With harmonic transition-state theory on RPBE//rev-vdW-DF2, we obtain for the surface reaction HCOOH(ads) + Cl(ads) → HCOO(ads) + HCl(ads) on Ru(0001) bearing 5.9 preadsorbed Cl per nm² (supercell area of 1.02 nm²) (remark: the saddle is mainly another motion than the bond's breaking) a log10 of the forward rate constant in s⁻¹ at 200 °C, per site at unit coverages of 2.0, a log10 of the forward rate constant in s⁻¹ at 300 °C, per site at unit coverages of 3.8, a log10 of the forward rate constant in s⁻¹ at 400 °C, per site at unit coverages of 5.0 and a common logarithm of the rate constant of the back reaction in s⁻¹ per site, at 300 °C and unit coverages of 7.2.
Calculations on the elementary step CH3CH2OH* → CH3CHOH* + H* on F-covered Rh(111) with 9.9 preadsorbed F atoms per nm² (supercell area of 1.01 nm²) with harmonic transition-state theory on optB88-vdW//rev-vdW-DF2 (remark: the same calculation in rev-vdW-DF2 missed its lab check on clean surfaces' barriers) yield a log10(kf/s⁻¹) at 200 °C of 3.0, a log10(kf/s⁻¹) at 300 °C of 4.7 and a log10(kf/s⁻¹) at 400 °C of 5.9.
With harmonic transition-state theory on r²SCAN+rVV10//rev-vdW-DF2, we obtain for the bond-breaking step N2O* → N2* + oxygen adatom on molybdenum (110) with a preadsorbed CH2CHCH2 density of 2.7 nm⁻² (supercell area of 1.12 nm²) (remark: the same calculation in rev-vdW-DF2 missed its lab check on clean surfaces' barriers; an adsorbed state may be short-lived; it may split as it lands) a log10(kf/s⁻¹) at 200 °C of 12.7, a log10(kf/s⁻¹) at 300 °C of 12.7 and a log10(kf/s⁻¹) at 400 °C of 12.8.
Calculations on the reaction Ir(Me-amd)(CO)2* → Ir(CO)2* + Me-amd* on Ir(111) precovered with 11.2 Al per nm² (1.61 nm² cell, Me-amd: N,N'-dimethylacetamidinate) with harmonic transition-state theory on rev-vdW-DF2 (remark: this method missed its lab check on clean surfaces' barriers; the surface itself rearranges; an adsorbed state may be short-lived; the search may have missed a lower arrangement of the layer; may be too fast, as any rise to the separated fragments isn't counted) yield a log10(kf/s⁻¹) at 200 °C of 12.0, a log10(kf/s⁻¹) at 300 °C of 12.3 and a log10(kf/s⁻¹) at 400 °C of 12.4.